First-principles data

1. barium lanthanum osmium oxide (Ba2LaOsO6) (space group Fm-3m): r2SCAN + spin-orbit coupling orbital moments (spins along c, Os) -0.079 μB, orbital moments (spins along c, O) 0.008 μB, orbital moments (spins along [110], Os) -0.079 μB, orbital moments (spins along [110], O) 0.008 μB
2. LaFeTeO6 (space group P-31c): r2SCAN + spin-orbit coupling orbital moments (spins along [0.11 0 1], Fe) 0.015 μB, orbital moments (spins along [1 0 −0.03], Fe) 0.014 μB
3. francium sodium chromium hydride (Fr2NaCrH6) (space group P-3m1): r2SCAN + spin-orbit coupling orbital moments (spins along [0.05 0.11 1], Cr) -0.027 μB, orbital moments (spins along a, Cr) -0.020 μB
4. intermetallic Pd3PtAg (space group C2/m): r2SCAN + spin-orbit coupling orbital moments (spins along [−0.37 0 1], Pt) 0.122 μB
5. Cu3MnS2Se2 (space group Cmm2): r2SCAN + spin-orbit coupling orbital moments (spins along [1 0.19 0], Mn) -0.014 μB, orbital moments (spins along [1 0.19 0], Se) 0.006 μB, orbital moments (spins along [1 0.19 0], S) -0.009 μB, orbital moments (spins along [−0.20 1 0], Mn) 0.027 μB, orbital moments (spins along [−0.20 1 0], Se) 0.009 μB, orbital moments (spins along [−0.20 1 0], S) -0.004 μB
6. Hf2V3Fe (space group P63/mmc): r2SCAN + spin-orbit coupling orbital moments (spins along c, V) -0.017 μB, orbital moments (spins along [120], V) -0.039 μB, orbital moments (spins along [120], Fe) 0.033 μB
7. Cr2Pd9Ag (space group P4/mmm): r2SCAN + spin-orbit coupling orbital moments (spins along c, Cr) 0.026 μB, orbital moments (spins along a, Cr) 0.030 μB
8. MnFeRuSi (space group F-43m): r2SCAN + spin-orbit coupling orbital moments (spins along [1 −1 1], Mn) 0.022 μB, orbital moments (spins along [1 −1 1], Fe) 0.017 μB, orbital moments (spins along [110], Mn) 0.022 μB, orbital moments (spins along [110], Fe) 0.024 μB